With PW91, we obtain for ZnHgS$_2$ (zinc mercury sulfide) [Pmn2$_1$] a heat of formation of -0.58 eV per atom.
With PBEsol, we obtain for intermetallic CuAgPdSn [Pm] (1 + 1 superlattice) a mean interatomic distance between silver and its 12 nearest neighbouring atoms of 2.847 Å and a mean interatomic distance between copper and its 12 nearest neighbouring atoms of 2.805 Å.
With PBE+D3, we obtain for α-ThSi2-type LaGe2 [I41/amd] a near-Fermi-level density of states (DOS, window half-width ≈ 0.4 eV) of 0.441 states/eV per atom.
In experiments on LiTaO3 (R3c), the band gap is 4.7 eV. Calculations on LiTaO3 [R-3c] with r2SCAN yield a calculated band gap of 3.78 eV.
With PET-OMAD-S (machine-learned potential), we obtain for Ti4AlGaC2 [P-3m1] (2 + 2 superlattice) an incompressibility of 133 GPa.
With MACE-MPA-0+D3(BJ) (machine-learned potential), we obtain for a two-dimensional crystal of Bi1 S1 Sb1 Te2 (two layers, parallel, Te over Sb) an adhesion energy between the two layers of 0.388 J m-2.
With PBE, we obtain for CuIr [P4/nmm] (2 + 2 superlattice) a direction-averaged resistivity scaling figure of merit (ρ$_{0λ}$) of 10.06 10⁻¹⁶ Ω m², a ρλ perpendicular to the c-axis of 9.518 10⁻¹⁶ Ω m², a bulk resistivity × MFP, c direction of 11.35 10⁻¹⁶ Ω m², an isotropic Poisson ratio (VRH) of 0.292, a speed of sound (longitudinal, polycrystalline) of 4.685 km/s and a transverse elastic wave velocity in the polycrystal of 2.537 km/s.
With r2SCAN+D3(BJ), we obtain for a sheet of InGaSe2 (two layers, parallel, Se over a hollow) (remark: doubtful) an EA of 4.64 eV.
With HSEsol, we obtain for a two-dimensional crystal of Bi1 Sb1 Te3 (two layers, turned 180°, Te over a deeper Te) a calculated band gap of 0.75 eV.
With vdW-DF-cx, we obtain for S1 Se1 Sn2 [P3m1] (remark: doubtful: it includes the strain energy of another functional's geometry) a heat of formation of -0.51 eV per atom.
Calculations on a two-dimensional crystal of Cd2 Cl1 P1 with HSE06 yield a calculated direct gap E$_g$,dir of 0.690 eV.
With r2SCAN+D3(BJ), we obtain for a two-dimensional crystal of gallium selenide an EA of 3.62 eV.
With PET-OMat-S (machine-learned potential), we obtain for Al1 Cu2 Ir1 Mo2 Ni2 [Pmmm] (1 + 1 superlattice) an average volume per atom of 13.2 Å³ per atom.
In the lab, Ag (Fm-3m) shows a plasma energy of 8.88 eV (Drude fit to reflectance). With TPSS, we obtain for fcc silver a near-Fermi-level density of states (DOS, window half-width ≈ 0.4 eV) of 0.272 states/eV per atom, an orientationally averaged unscreened plasma frequency of 8.975 eV and a direction-averaged resistivity scaling figure of merit (ρ$_{0λ}$) of 8.704 10⁻¹⁶ Ω m².
Calculations on a two-dimensional crystal of indium monoselenide (two layers, parallel, Se over Se) with optB86b-vdW yield an EA of 4.75 eV.
Calculations on a sheet of MgCl2 (two layers, parallel, Cl over Cl) with PBE+D4 yield an IP of 8.22 eV.